At the HSEsol level, an As-on-Sn substitution (As_Sn) in Ti2SnN [#194] (substituted fraction x = 1/8) shows a DOS within ~0.4 eV of EF of 0.472 states/eV per atom.

According to DFT-r2SCAN, a neutral Rb vacancy defect (Vac_Rb) in Rb2CaAgF6 [#123] (30 atoms per supercell, pure elements as reference) (remark: doubtful: it includes the strain energy of another functional's geometry) has an energy of formation of 5.09 eV.

According to DFT-PBEsol, Fe3AlGe [#166] has a bulk modulus K of 161 GPa.

At the BEEF-vdW level, neutral antisite vanadium on the Bi sublattice (site 2 of 2) in Bi4V2O11 [#2] (34 atoms per supercell, pure elements as reference) (remark: doubtful: it includes the strain energy of another functional's geometry) shows an energy of formation of -1.53 eV.

At the DFT-HSE06 level, neutral antisite C on the N sublattice (C_N) (site 3 of 3) in Ti2Nb2CN3 [#99] (32 atoms per supercell, pure elements as reference) (remark: doubtful: it includes the strain energy of another functional's geometry) shows an energy of formation of 0.59 eV.

According to DFT-PBEsol, gadolinium sesquitelluride (001) [#62] (thickness t = 11.6 Å) has an E_vac − E_VBM of 4.48 eV.

At the r2SCAN+D3(BJ)-ATM level, a Hf-on-La substitution (Hf_La) in SrLa2O4 [#227] (substituted fraction x = 1/8) shows a net μ_spin per cell of 1 μB and a largest local magnetic moment (spin contribution) of 0.035 μB.

At the r2SCAN+D3(BJ)-ATM level, a neutral S vacancy (site 3 of 3) in Zn7S5Se2 [Imm2] (28-atom cell, from the pure elements) shows an energy of formation of 4.17 eV.

According to DFT (LDA), Zr3ZnIn2 [P4/mmm] (remark: doubtful: it includes the strain energy of another functional's geometry) has a formation enthalpy of -0.36 eV atom⁻¹.

At the revTPSS level, Mg2Ir2Si [#127] shows a DOS within ~0.4 eV of EF of 0.413 states/eV per atom.

According to vdW-DF, LaZrCu (100) [#63] (thickness t = 10.1 Å) (remark: doubtful: it includes the strain energy of another functional's geometry) has a surface energy per unit area of 1.13 J m-2.

At the HSEsol level, La2Pd2ZnSn [#26] shows a DOS within ~0.4 eV of EF of 0.436 states/eV per atom and an energy relative to the composition-weighted average of LaPdZn and LaPdSn in their Pnma forms of 13.33 meV/atom.

At the rev-vdW-DF2 level, Si2SeS [#1] shows a V/N of 23.2 Å3/atom.

When undoped ZrS3 (ZrSe3 type, P21/m) is measured, the optical gap is 2.08 eV (single crystal, indirect exciton gap, E perpendicular to b, optical absorption). According to SCAN+rVV10, Fe substituting for S (site 1 of 3) in ZrS3 [P21/m] (8.33% Fe) has a calculated largest gap near EF of 0.842 eV and a calculated ε(lowest unoccupied) − ε(highest occupied) of 0.842 eV.

At the OFR2 level, Ga3Fe5N [#107] (remark: doubtful: it includes the strain energy of another functional's geometry) shows an energy relative to the composition-weighted average of Fe8N and Ga8N in their I4/mmm forms of -91.84 meV/atom.

At the SevenNet-0 (machine-learned potential) level, Sc3RhPd2Ga3 [P-62m] shows a lowest ω_opt(Γ) (< 0 if imaginary) of 80.41 cm^-1.

According to DFT-PBEsol, Hf substituting for Zr (8-fold site) in Zr5Ga3 [P63/mcm] (1 in 20) has a DOS within ~0.4 eV of EF of 0.977 states/eV per atom.

At the r2SCAN+rVV10 level, the (110) surface of Hf2TiNi [P4/mmm] (6.6 Å film) shows a surface energy per unit area of 2.08 J m-2.

At the MACE-MPA-0 (machine-learned potential) level, AgInSn [F-43m] shows a V/N of 25.8 Å3/atom.

At the rVV10 level, ZrSnS4 [#26] shows a V/N of 23.7 Å3/atom.

At the DFT-HSE06 level, a neutral Al vacancy in CsAlCl4 [Pnma] (24-atom cell) shows a net μ_spin per cell of 1 μB and a largest local magnetic moment (spin contribution) of 0.443 μB.

At the DFT-r2SCAN level, a neutral Ti-on-W antisite in TiNbWN3 [P3m1] (24-atom cell, from the pure elements) shows an energy of formation of -3.06 eV.

In experiments on undoped Cu2ZnSiTe4 (tetragonal, I-42m), the band gap is 1.47 eV. According to r2SCAN+rVV10, a Sn-on-Si substitution (Sn_Si) in stannite Cu2ZnSiTe4 [#121] (substituted fraction x = 1/4) has a calculated largest gap near EF of 0.287 eV and a calculated ε(lowest unoccupied) − ε(highest occupied) of 0.287 eV.

According to DFT-HSE06, the (110) surface of Ag4CuIn [P4/mmm] (8.4 Å film) has a DOS within ~0.2 eV of EF of 0.319 states/eV per atom.

At the DFT-PBEsol level, TaNb3O8 [#71] shows a lowest ω_opt(Γ) (< 0 if imaginary) of 103.2 cm^-1.

At the HISS level, the (110) surface of Hf2CrRh [P4/mmm] (6.8 Å film) shows a calculated band gap of 0.00 eV.

At the MS-PBEl level, a Na-on-Mg substitution (Na_Mg) (site 1 of 3) in beta-dimagnesium silicate (substituted fraction x = 1/8) (remark: doubtful: it includes the strain energy of another functional's geometry) shows a ΔE_sub of 4.44 eV.

At the DFT-HSE06 level, Cs2YbBr4 [#139] (remark: 4f levels left out) shows a calculated band gap of 5.48 eV.

At the DFT-HSE06 level, Bi substituting for Fe in FeIr3 [Pm-3m] (1 in 8) (remark: doubtful: it includes the strain energy of another functional's geometry) shows a ΔE_sub of 1.32 eV.

According to DFT-PBEsol, neutral antisite Cu on the Ge sublattice (Cu_Ge) in Cu5Ge [#65] (36-site supercell, μ_Ge at the Ge-rich limit) has an energy of formation of 0.14 eV.

At the DFT-r2SCAN level, neutral O at an interstitial site (O_i) in ScPtIn2 [#12] (cell size N_atoms = 32) shows a DOS within ~0.4 eV of EF of 0.426 states/eV per atom.

At the DFT (LDA) level, a 2D sheet of Mo2SeTe3 [#8] (number of layers: 1) (remark: doubtful) shows an electron affinity of 4.25 eV.